Computed values

At the rev-vdW-DF2 level, a layer of I atoms adsorbed on Sc/Si-terminated ScSi(010) (lattice constants c < a < b) (surface cell area 1.16 nm²) (remark: the program warned about an electronic state) shows a work function (3.4 per nm²) of 4.75 eV, a mean Bader charge per adsorbate (3.4 per nm²) of -0.64 e, a work function (4.3 per nm²) of 5.00 eV, a mean Bader charge per adsorbate (4.3 per nm²) of -0.61 e, a work function (5.2 per nm²) of 5.20 eV and a mean Bader charge per adsorbate (5.2 per nm²) of -0.59 e.
At the r2SCAN+rVV10 level, pseudomorphic Ir/Ag(100) (film thickness 1 ML) shows a work function of 5.77 eV, a shortest distance from the first layer to substrate Ag of 2.82 Å, a Bader charge per atom of the first layer of -0.14 e, a magnitude of the top layer's Hirshfeld spin moment per atom of 1.27 μB and a top layer's d-band centre relative to the Fermi level of -1.41 eV.